First-principles data

## Ir1 Ru1 Y4 (C2/c, no. 15), Au_Ir, substitution level 1/4
HSE06 results
D(E) averaged from about 0.4 eV below to about 0.4 eV above E_F: 0.681 states/eV per atom

## Cu2 Fe1 Pt1(100) surface (I-4m2, no. 119), 3.7 Å slab
HSE06 results
remark: doubtful: it includes the strain energy of another functional's geometry
specific surface energy: 1.6 J/m²

## As3 Ga2 In5 P4 (Cm, no. 8), O_P (site 3 of 4), substitution level 1/12
PBEsol results
remark: doubtful: the moment doesn't fit the electron count, so bands are partly filled on this k-mesh
cell spin magnetic moment: 0.750 μ_B
max. atomic spin moment m_s: 0.041 μ_B

## Co2 Ni1 Pt6(010) surface (Fmmm, no. 69), 22.5 Å slab
BEEF-vdW results
electron work function: 5.6 eV

## F2 O1 V1 (Imm2, no. 44), isolated sheet, layer count 1
BEEF-vdW results
magnetic moment per atom: 0.2 μ_B/atom

## tetragonal NaBH4 (P4_2/nmc, no. 137), Al_B, substitution level 1/8
MACE-MPA-0 (machine-learned potential) results
substitutional energy: 1.7 eV

## S4 Sc1 Ta1 (P2/m, no. 10), isolated sheet, 2 ML
HSE06+D3 results
E_vac − E_VBM: 6.6 eV

## Ge1 Ni5 Pt3 Si3 (Pm, no. 6)
r2SCAN results
D(E) averaged from about 0.4 eV below to about 0.4 eV above E_F: 0.223 states/eV per atom